Simulation summary

Task: estimate the DD-PBE0 on HSE06 geometries result for a substitutional Pd impurity in diamond (C) (charge -1, spin 3/2, about Td symmetry, nucleus: C with 4 C at 1.49 to 1.56 Å, 2.58 Å from the atom with the most spin, mean of 12 alike).
Answer: isotropic ¹³C hyperfine coupling a -2.91 MHz, axial ¹³C hyperfine coupling b (A∥ = a + 2b) 0.52 MHz and net spin on the atom (in its Voronoi cell) 0.011 electrons

Q: What does PBEsol on HSE06 geometries give for Al on Si's site next to B on C's site in 3C-SiC (F-43m) (3C polytype, charge -1, spin 1/2, about C3v symmetry, nucleus: C with 4 Si at 1.87 to 1.91 Å, 2.98 Å from the atom with the most spin, mean of 3 alike)?
A: The isotropic ¹³C hyperfine coupling a is 14.7 MHz, the axial ¹³C hyperfine coupling b (A∥ = a + 2b) is 5.02 MHz and the net spin on the atom (in its Voronoi cell) is 0.048 electrons.